Computed values

## Sr3IrZn3 in Cmcm
r2SCAN+rVV10 results
weighted surface energy of the Wulff shape: 0.69 J m⁻²
Wulff area fraction of the main facet family: 28 %
degree of flatness of the equilibrium particle shape: 1.35
elongation of the Wulff shape: 1.12
sphericity Ψ of the equilibrium particle shape: 0.93
E_form (5 nm NP): -0.091 eV per atom

## CaNdTe₂ in #129
r2SCAN results
weighted surface energy of the Wulff shape: 0.37 J m⁻²
Wulff area fraction of the main facet family: 64 %
degree of flatness of the equilibrium particle shape: 1.134
elongation of the Wulff shape: 1
sphericity Ψ of the equilibrium particle shape: 0.80
E_form (5 nm NP): -1.691 eV per atom

## stannite Cu₂CdSnSe₄ in #121, face: (0 0 1)
r2SCAN results
weighted surface energy of the Wulff shape: 0.39 J m⁻²
Wulff area fraction of the main facet family: 30 %
degree of flatness of the equilibrium particle shape: 1.6
elongation of the Wulff shape: 1
sphericity Ψ of the equilibrium particle shape: 0.91
E_form (5 nm NP): -0.373 eV per atom

## PtGaO₄ in #65
r2SCAN results
weighted surface energy of the Wulff shape: 1.06 J m⁻²
Wulff area fraction of the main facet family: 49 %
degree of flatness of the equilibrium particle shape: 3.047
elongation of the Wulff shape: 1.06
sphericity Ψ of the equilibrium particle shape: 0.76
E_form (5 nm NP): -1.023 eV per atom

## Hf₂V₃Co in #194
r2SCAN results
weighted surface energy of the Wulff shape: 2.46 J m⁻²
degree of flatness of the equilibrium particle shape: 1
elongation of the Wulff shape: 1.14
E_form (5 nm NP): 0.157 eV per atom

## Zn₂SnS₄ in #82
r2SCAN+rVV10 results
weighted surface energy of the Wulff shape: 0.73 J m⁻²
degree of flatness of the equilibrium particle shape: 1.081
elongation of the Wulff shape: 1
sphericity Ψ of the equilibrium particle shape: 0.94
E_form (5 nm NP): -0.600 eV per atom

## Y₂SbSe in #166
r2SCAN+rVV10 results
weighted surface energy of the Wulff shape: 0.719 J m⁻²
Wulff area fraction of the main facet family: 96 %
degree of flatness of the equilibrium particle shape: 1.01
elongation of the Wulff shape: 1
sphericity Ψ of the equilibrium particle shape: 0.81
E_form (5 nm NP): -1.554 eV per atom

## RuO2 in P42/mnm, face: (0 0 1)
PBEsol results
weighted surface energy of the Wulff shape: 1.44 J m⁻²
Wulff area fraction of the main facet family: 49 %
degree of flatness of the equilibrium particle shape: 1
elongation of the Wulff shape: 1.05
sphericity Ψ of the equilibrium particle shape: 0.91
E_form (5 nm NP): -0.987 eV per atom

## CaAl2O4 in P21/c
r2SCAN results
remark: with most of the surface rearranged
weighted surface energy of the Wulff shape: 1.53 J m⁻²
Wulff area fraction of the main facet family: 14 %
degree of flatness of the equilibrium particle shape: 1.13
elongation of the Wulff shape: 1.04
sphericity Ψ of the equilibrium particle shape: 0.96
E_form (5 nm NP): -3.167 eV per atom

## ScAlB3 in R-3m
r2SCAN results
weighted surface energy of the Wulff shape: 1.839 J m⁻²
Wulff area fraction of the main facet family: 29 %
degree of flatness of the equilibrium particle shape: 1.63
elongation of the Wulff shape: 1
sphericity Ψ of the equilibrium particle shape: 0.91
E_form (5 nm NP): -0.399 eV per atom

## Zn₅Te₄S in #82
r2SCAN+rVV10 results
weighted surface energy of the Wulff shape: 0.46 J m⁻²
Wulff area fraction of the main facet family: 66 %
degree of flatness of the equilibrium particle shape: 1
elongation of the Wulff shape: 1
sphericity Ψ of the equilibrium particle shape: 0.90
E_form (5 nm NP): -0.499 eV per atom

## Zr3AlC2 in P-3m1
r2SCAN+rVV10 results
weighted surface energy of the Wulff shape: 1.939 J m⁻²
degree of flatness of the equilibrium particle shape: 1.07
elongation of the Wulff shape: 1
sphericity Ψ of the equilibrium particle shape: 0.86
E_form (5 nm NP): -0.587 eV per atom

## TiZn₄ in #74
PBEsol results
weighted surface energy of the Wulff shape: 1.458 J m⁻²
Wulff area fraction of the main facet family: 22 %
degree of flatness of the equilibrium particle shape: 1.03
elongation of the Wulff shape: 1.1
sphericity Ψ of the equilibrium particle shape: 0.95
E_form (5 nm NP): 0.008 eV per atom

## tellurobismuthite (Bi₂Te₃)
rev-vdW-DF2 results
weighted surface energy of the Wulff shape: 0.31 J m⁻²
Wulff area fraction of the main facet family: 46 %
degree of flatness of the equilibrium particle shape: 2.37
elongation of the Wulff shape: 1
sphericity Ψ of the equilibrium particle shape: 0.82
E_form (5 nm NP): -0.124 eV per atom

## HfSnO₄ in #13
r2SCAN results
weighted surface energy of the Wulff shape: 1.48 J m⁻²
Wulff area fraction of the main facet family: 29 %
degree of flatness of the equilibrium particle shape: 1.049
elongation of the Wulff shape: 1.09
sphericity Ψ of the equilibrium particle shape: 0.93
E_form (5 nm NP): -2.662 eV per atom

## Ta₃GaSi in #26
r2SCAN results
weighted surface energy of the Wulff shape: 2.46 J m⁻²
degree of flatness of the equilibrium particle shape: 1.02
elongation of the Wulff shape: 1
sphericity Ψ of the equilibrium particle shape: 0.96
E_form (5 nm NP): -0.208 eV per atom

## Mn₃Co₃Ga₂ in #160
r2SCAN results
weighted surface energy of the Wulff shape: 2.096 J m⁻²
degree of flatness of the equilibrium particle shape: 1
elongation of the Wulff shape: 1
sphericity Ψ of the equilibrium particle shape: 0.96
E_form (5 nm NP): -0.057 eV per atom

## Fe₄Ni in #166
r2SCAN+rVV10 results
weighted surface energy of the Wulff shape: 2.80 J m⁻²
degree of flatness of the equilibrium particle shape: 1
elongation of the Wulff shape: 1.01
sphericity Ψ of the equilibrium particle shape: 0.98
E_form (5 nm NP): 0.212 eV per atom

## ScZrN₂ in #166
r2SCAN results
weighted surface energy of the Wulff shape: 1.477 J m⁻²
Wulff area fraction of the main facet family: 100 %
degree of flatness of the equilibrium particle shape: 1
elongation of the Wulff shape: 1
sphericity Ψ of the equilibrium particle shape: 0.81
E_form (5 nm NP): -1.934 eV per atom

## FeCo₅ in #164
r2SCAN results
weighted surface energy of the Wulff shape: 2.59 J m⁻²
degree of flatness of the equilibrium particle shape: 1
elongation of the Wulff shape: 1
sphericity Ψ of the equilibrium particle shape: 0.96
E_form (5 nm NP): 0.160 eV per atom

## kesterite Cu₂ZnSnSe₄ in #82, face: (0 0 1)
r2SCAN results
weighted surface energy of the Wulff shape: 0.44 J m⁻²
Wulff area fraction of the main facet family: 47 %
degree of flatness of the equilibrium particle shape: 1
elongation of the Wulff shape: 1.18
sphericity Ψ of the equilibrium particle shape: 0.94
E_form (5 nm NP): -0.394 eV per atom

## HfTiN₂ in #166, face: (2 1 10)
r2SCAN+rVV10 results
weighted surface energy of the Wulff shape: 1.896 J m⁻²
Wulff area fraction of the main facet family: 93 %
degree of flatness of the equilibrium particle shape: 1
elongation of the Wulff shape: 1
sphericity Ψ of the equilibrium particle shape: 0.82
E_form (5 nm NP): -1.793 eV per atom

## LaCu₃Si₂ in #191
r2SCAN results
weighted surface energy of the Wulff shape: 1.052 J m⁻²
degree of flatness of the equilibrium particle shape: 1
elongation of the Wulff shape: 1.05
sphericity Ψ of the equilibrium particle shape: 0.95
E_form (5 nm NP): -0.152 eV per atom

## Fe₇Ni₅ in #123
r2SCAN results
weighted surface energy of the Wulff shape: 2.43 J m⁻²
degree of flatness of the equilibrium particle shape: 1
elongation of the Wulff shape: 1.02
sphericity Ψ of the equilibrium particle shape: 0.93
E_form (5 nm NP): 0.143 eV per atom

## Y₃Si₄ in #71
r2SCAN results
weighted surface energy of the Wulff shape: 1.102 J m⁻²
degree of flatness of the equilibrium particle shape: 1.14
elongation of the Wulff shape: 1.03
sphericity Ψ of the equilibrium particle shape: 0.93
E_form (5 nm NP): -0.617 eV per atom

## CrB-type NdGa
PBEsol results
weighted surface energy of the Wulff shape: 0.94 J m⁻²
Wulff area fraction of the main facet family: 44 %
degree of flatness of the equilibrium particle shape: 1.32
elongation of the Wulff shape: 1.06
sphericity Ψ of the equilibrium particle shape: 0.89
E_form (5 nm NP): -0.399 eV per atom

## Fe6ZnInN2 in Fm-3m
PBEsol results
weighted surface energy of the Wulff shape: 1.859 J m⁻²
degree of flatness of the equilibrium particle shape: 1
elongation of the Wulff shape: 1
sphericity Ψ of the equilibrium particle shape: 0.94
E_form (5 nm NP): 0.007 eV per atom

## SrAg₂ in #74
r2SCAN+rVV10 results
weighted surface energy of the Wulff shape: 0.816 J m⁻²
Wulff area fraction of the main facet family: 41 %
degree of flatness of the equilibrium particle shape: 1.15
elongation of the Wulff shape: 1.05
sphericity Ψ of the equilibrium particle shape: 0.94
E_form (5 nm NP): -0.101 eV per atom

## MnRu₆Si₅ in #164
r2SCAN results
weighted surface energy of the Wulff shape: 2.02 J m⁻²
degree of flatness of the equilibrium particle shape: 1
elongation of the Wulff shape: 1.01
sphericity Ψ of the equilibrium particle shape: 0.91
E_form (5 nm NP): -0.431 eV per atom

## fcc Ir in Fm-3m
r2SCAN results
weighted surface energy of the Wulff shape: 2.683 J m⁻²
degree of flatness of the equilibrium particle shape: 1
elongation of the Wulff shape: 1
sphericity Ψ of the equilibrium particle shape: 0.92
E_form (5 nm NP): 0.310 eV per atom

## CsInTe in #62
r2SCAN+rVV10 results
weighted surface energy of the Wulff shape: 0.25 J m⁻²
Wulff area fraction of the main facet family: 38 %
degree of flatness of the equilibrium particle shape: 1.054
elongation of the Wulff shape: 1.14
sphericity Ψ of the equilibrium particle shape: 0.94
E_form (5 nm NP): -0.718 eV per atom

## MnFe₃Al₄ in #229
PBEsol results
weighted surface energy of the Wulff shape: 2.049 J m⁻²
degree of flatness of the equilibrium particle shape: 1
elongation of the Wulff shape: 1
E_form (5 nm NP): -0.085 eV per atom